Computed values

- rock-salt MgO, Mn at the Mg position, charge +2, 3 unpaired electrons, no free-carrier scattering, 1e20 defects/cm³: HSE06 (partly with r²SCAN force constants) + T-matrix and Boltzmann transport (remark: the same calculation in r2SCAN missed its lab check on dopants that give free carriers; leaves out scattering by the defect's spin or reorientation) phonon thermal conductivity at 300 K with the defect's mass mismatch but unchanged force constants 48.0 W/(m·K)
- amorphous Ga2O3, O atom (bonded to 3 Ga at 1.87 to 1.93 Å) (the lower in coupling of 2 such), defect-free, quenched sample 1: r²SCAN with semicore states (remark: such values missed their lab check; a learned potential made the glass) C_Q(¹⁷O) 5.87 MHz
- gas-phase reaction SnMe3(NEtMe) → SnMe3(NHMe) + C2H4: ωB97M(2)//PBE0-D3(BJ) (remark: not checked against measurements) ΔH_298K for the reaction 81.6 kJ mol⁻¹
- NbSi2 [P6222], Co on Nb's site: PBEsol (remark: not checked against measurements; it's magnetic in only some functionals) relative formation energy of Co (most stable site = 0) under extreme Nb-rich conditions, at which a native defect forms at no energy cost 2.67 eV, relative formation energy of Co (most stable site = 0) under extreme Si-rich conditions, at which a native defect forms at no energy cost 0.00 eV, formation energy relative to the most stable Co site, at the midpoint of the chemical potential range 0.00 eV
- clean W(110) surface, Ru atom (in C5H5Ru; bonded to 5 C, and to 4 W of the surface) of the adsorbed product of the step RuCp2 → Ru(C5H5)* + C5H5*, coverage 0.88 per nm²: r²SCAN+rVV10 (remark: the product may have lower forms) length of the shortest ruthenium–carbon bond 2.31 Å, largest bond length d(Ru–C) 2.34 Å, distance from Ru to the nearest surface W atom 2.44 Å, longest Ru–W bond length to the surface 2.90 Å, Δz above the uppermost heavy atom of the adsorbate-free surface 1.9 Å
- amorphous InGaZnO$_4$ with 6.9 OH groups/nm², Ti atom (bonded to 4 Cl, and to O of the surface) of intact adsorbed TiCl4, coverage 0.86 per nm²: HSE06 ΔSCF on r²SCAN+rVV10 geometries (remark: its lab check passed, but had no case like this; one small patch, and a learned potential made the glass; the surface is metastable, as it has a lower form; its calibration, in a metal, may not carry over; a bond of the surface opens; less sure, as electrons probably drifted into a level that the hole pulls down; less sure for a transition metal in a compound) Ti 2p3/2 XPS binding energy referred to the vacuum level of the surface before adsorption and calibrated to a single measured peak 462.64 eV
- rhombohedral BaCu$_2$Ga [R$\bar{3}$m]: PBEsol + Boltzmann transport with electron-phonon scattering (remark: the same calculation in r2SCAN missed its lab check) phonon-limited electrical resistivity along a at 295 K 16.6 μΩ·cm, electron-phonon resistivity at 295 K along [001] 101 μΩ·cm, resistivity due to phonon scattering at T = 295 K (1/σ$_{avg}$, with σ averaged over directions) 23.0 μΩ·cm, phonon-limited electron mean free path at 295 K, calculated as ρλ divided by the phonon-limited resistivity 5.46 nm
- β-Si$_3$N$_4$(10$\bar{1}$0) slab terminated by 4.5 NH$_2$ and 4.5 NH per square nanometer of surface, O atom (bonded to N and Si of the surface; accepting 2 H bonds from N) of reacted atomic O (turned into H2NO (with NH2 from the slab, on Si)), coverage 0.76 per nm²: r²SCAN on r²SCAN+rVV10 geometries (remark: other products may be lower) Q$_{Bader}$ of O (ground state) -1.03 e, Bader charge on O in the core-hole state, including the charge of the hole -0.59 e, adsorbate Bader electron gain in the core-hole state (overstates charge transfer) 0.55
- monoclinic HfO2 [P21/c], C on O's site next to interstitial H, charge +3, on the O site with 3 Hf at 2.04 to 2.14 Å: r2SCAN (remark: such values missed their lab check, which had only other elements; the frozen core may make Hf's shifts 10 to 20% too large) initial-state Hf 4f BE shift vs. pristine bulk (one atom, 2.4 Å from defect center) 0.80 eV, initial-state Hf 4f BE shift vs. pristine bulk (one atom, 2.5 Å from defect center) 0.80 eV, initial-state Hf 4f BE shift vs. pristine bulk (one atom, 2.6 Å from defect center) 0.62 eV, initial-state Hf 4f BE shift vs. pristine bulk (one atom, 3.1 Å from defect center) 0.55 eV, initial-state Hf 4f BE shift vs. pristine bulk (one atom, 3.2 Å from defect center) 0.71 eV, initial-state Hf 4f BE shift vs. pristine bulk (one atom, 3.9 Å from defect center) 0.78 eV
- breakdown of CCHCHCO already adsorbed on ruthenium (10$\bar{1}$1) into CHCHC* and CO*: harmonic transition-state theory on r²SCAN+rVV10//rev-vdW-DF2 (remark: the same calculation in rev-vdW-DF2 missed its lab check on barriers) decadic logarithm of the forward rate coefficient in s⁻¹ at 200 °C 5.6, decadic logarithm of the forward rate coefficient in s⁻¹ at 300 °C 7.1, decadic logarithm of the forward rate coefficient in s⁻¹ at 400 °C 8.1, base-10 logarithm of the per-site reverse rate constant in s⁻¹ at 300 °C and unit coverages 0.9
- amorphous multicomponent oxide with In, Ga and Zn cations in a mole ratio of 3:1:1, O atom (bonded to 3 In and 1 Zn; 2.21 Å from the defect) at an O vacancy (charge +2; the missing O was bonded to 2 In and 2 Zn; nearest metals In at 2.0 Å, Zn at 2.3 Å, Zn at 2.3 Å, In at 3.0 Å and Zn at 3.4 Å): r2SCAN (remark: such values missed their lab check; a learned potential made the glass; includes a lasting rearrangement of the glass) C_Q(¹⁷O) -2.32 MHz, electric field gradient asymmetry parameter 0.38
- bare Si(100), with buckled dimers (p(2×2)), N atom (bonded to H, N and C) of intact adsorbed benzotriazole, coverage 0.85 per nm²: r²SCAN on r²SCAN+rVV10 geometries (remark: less sure, as electrons probably drifted into a level that the hole pulls down) Bader charge on N in the core-hole state, including the charge of the hole -0.97 e, adsorbate Bader electron gain in the core-hole state (overstates charge transfer) 0.50
- Ir adatom on a free-standing 1H-MoS$_2$ monolayer with two neighbouring V_S2 column vacancies, top and bottom S missing in each: rev-vdW-DF2 on r²SCAN+rVV10 geometries (remark: not checked against measurements; assumes that the spin changes freely; leaving the opening costs more) cross-layer diffusion barrier from the global-minimum site 0.70 eV
- 3C-SiC, Sc at the Si position, charge -1, no free-carrier scattering, 1e20 defects/cm³: r²SCAN + T-matrix and Boltzmann transport (remark: this method missed its lab check on dopants that give free carriers; may not be converged in the phonon mesh) phonon thermal conductivity at 300 K with the defect's mass mismatch but unchanged force constants 385 W/(m·K)
- splitting of a free ZrO(OH)$_2$ molecule into neutral Zr(OH)$_2$ and O fragments: r²SCAN-D4//ωB97X-D3(BJ) (remark: not checked against measurements; a ground state's spin is unsure) bond dissociation energy D_0 7.50 eV
- an O vacancy holding one H in amorphous In-Ga-Zn oxide (In:Ga:Zn = 5:1:6), Fermi level at the conduction band minimum, against ½O2 and ½H2: r2SCAN (remark: a learned potential made the glass; not checked against measurements; some of its traps are shallow in r2SCAN, and may ionise in a larger cell) standard deviation of the defect formation energy across sites (q = -1) 0.64 eV
- parallel MoSe$_2$ bilayer whose stacking order changes from AbA BcB to AbA CaC as one layer slides over the other, sites lettered from the bottom, anions in capitals: rev-vdW-DF2 (remark: not checked against measurements; sensitive to the choice of valence shells) shear domain-wall energy per unit length in the FK model 0.920 eV/nm, tensile domain wall energy (Frenkel-Kontorova model) 1.471 eV/nm, domain wall width w$_{tensile}$ (FK model) 5.93 nm
- gaseous BeF2, name: beryllium difluoride: ωB97X-D3(BJ) zero-point energy 0.185 eV
- Gd-doped antipolar orthorhombic Pbca Hf$_{0.5}$Zr$_{0.5}$O$_2$ with 6.25% Gd on the cation sites and 1.56% charge-compensating O vacancies on the O sites, clamped to the polar phase's (001) plane at 0% biaxial strain, in its own lowest orientation, one quasi-random Hf15Zr15Gd2O63 cell: HSE06 on r²SCAN+rVV10 geometries (remark: not checked against measurements; 4f levels left out) HOMO energy relative to the polar Pca2_1 film, anion-aligned -0.08 eV, conduction band minimum relative to that of the polar Pca21 film (aligned at the anions) 0.06 eV
- gas-phase dissociative electron attachment e⁻ + SbH2(SMe) → SbH2 + SMe⁻: ωB97M-V//ωB97X-D3(BJ) (remark: not checked against measurements) thermodynamic energy threshold E$_{thr}$ at 0 K 0.53 eV
- second transition state in the aqueous oxidation of the Si-H bond of Si(SiH3)3-H (a cluster model of silicon) by H2O2, 3 further explicit waters, etchant at 1 mol/L, multistep oxidation; at this point: H-O forms, Si-H breaks and O-O breaks: B3LYP-D4/C-PCM interatomic distance r(Si-H) for the bond to the departing group 1.548 Å, magnitude of the imaginary frequency ν‡ 540 cm^-1
- the reaction Ta((CH3)3CN)(N(CH3)2)3(NH3)* → Ta((CH3)3CN)(N(CH3)2)3(NH2)* + H* on N-terminated ε-TaN(10-11): r²SCAN+rVV10//rev-vdW-DF2 (remark: this method puts whole depositions too far uphill) surface reaction energy ΔE, each adsorbate in its own cell -1.85 eV
- bare Ge(100), with buckled dimers (p(2×2)), Cl atom (in Cl3Hf; bonded to Hf, and to Ge of the surface) of the adsorbed product of the step HfCl4 → HfCl3* + Cl*, coverage 0.78 per nm²: r²SCAN ΔSCF on r²SCAN+rVV10 geometries (remark: its lab check passed, but had no case like this; the product may have lower forms) Cl 2p3/2 XPS binding energy referred to the vacuum level of the surface before adsorption and calibrated to a single measured peak 204.19 eV
- the reaction CH3C(CH)O* + O* → CH3C(C)O* + OH* on Cu(111): rev-vdW-DF2 (remark: this method missed its lab check) energy barrier measured from the isolated adsorbed reactants 1.23 eV
- beta-MoB [Cmcm]: r²SCAN with spin–orbit coupling + Boltzmann transport (remark: the same calculation in r2SCAN missed its lab check) phonon-limited electrical resistivity along a at 373 K 21.9 μΩ·cm, b-axis phonon-limited resistivity at 373 K 16.9 μΩ·cm, electron-phonon resistivity at 373 K along [001] 14.2 μΩ·cm, phonon-limited electrical resistivity at 373 K, averaged over directions 17.1 μΩ·cm
- anatase TiO$_2$:Ga,Sb (1 Ga and 1 Sb at Ti sites, 8-formula-unit cell), lowest arrangement found, stress-free, space group P-42m, the ideal anatase cell's axes a ≤ b: PBEsol on r²SCAN+rVV10 geometries (remark: not checked against measurements) avg. Ti Born effective charge (BEC, aa component) 6.44 e, average Ti Born charge Z* parallel to b 6.44 e, Born effective charge along c averaged over all Ti ions 5.28 e, avg. Ga Born effective charge (BEC, aa component) 3.47 e, average Ga Born charge Z* parallel to b 3.47 e, Born effective charge along c averaged over all Ga ions 3.99 e
- hexagonal wurtzite AlN having Zn on 12.5% of its cation sites and compensating vacancies on 4.17% of its N sites, stress-free, one quasi-random Al42Zn6N46 cell: LDA (remark: the same calculation in r2SCAN+rVV10 missed its lab check) ε$_∞$,⊥ 4.77, high-frequency dielectric constant parallel to the c axis 5.08
- amorphous multicomponent oxide with In, Ga and Zn cations in a mole ratio of 5:1:3, In atom (bonded to 6 O; 3.95 Å from the defect) at an O vacancy holding two H (charge 0; as two H on metals; the missing O was bonded to 3 In and 1 Ga; nearest metals Ga at 1.9 Å, In at 2.3 Å, In at 2.3 Å, In at 2.4 Å and In at 3.5 Å): HSE06 on r²SCAN geometries (remark: such values missed their lab check, which had only other elements; a learned potential made the glass; the sign means little, as η is near 1) ¹¹⁵In NQCC (C_Q) -139 MHz
- amorphous indium-zinc oxide (5:1 In:Zn), In atom (bonded to 6 O; 2.73 Å from the defect) at interstitial H (charge +1; as a hydroxyl; nearest metals Zn at 2.6 Å, In at 2.7 Å, Zn at 2.8 Å, In at 2.9 Å and In at 3.2 Å): LAK on r²SCAN geometries (remark: such values missed their lab check, which had only other elements; a learned potential made the glass) ¹¹⁵In NQCC (C_Q) 173 MHz
- gaseous VO⁻, anion of: vanadium monoxide: ωB97M-V//ωB97X-D3(BJ) spin multiplicity of the ground state 3
- the Σ33 (441)[1-10] symmetric tilt grain boundary in fcc Ir: r2SCAN distance from the centre of the largest interstitial void to the nearest atomic nucleus 2.18 Å
- methylated amorphous SiO$_2$ as a model for SiOCH, with 2.8 Si–CH$_3$ nm⁻² and 1.4 OH nm⁻², reaction O-H* + Ru(tmm)(CO)3 → O-Ru(CO)3(tmm·H)* (Ru(tmm)(CO)3 = tricarbonyl(trimethylenemethane)ruthenium) at a full inhibitor layer of octylphosphonic acid (bound by OctPO3H2 + OH* → PC8H18O3* + H2O; 0.7 per nm²), 1.45 nm² cell, gas at 10 Pa: transition-state theory on ωB97M-V//r²SCAN+rVV10 (remark: not checked against measurements; one patch of a glass that a learned potential made; the product can fall back, so it assumes a further step that takes 1 s; the slab may have a lower form; with estimated vibrations) base-10 logarithm of the per-site net rate in s⁻¹ at 150 °C, assuming no competing reactions -24.9, base-10 logarithm of the per-site net rate in s⁻¹ at 250 °C, assuming no competing reactions -22.2, base-10 logarithm of the per-site net rate in s⁻¹ at 350 °C, assuming no competing reactions -20.8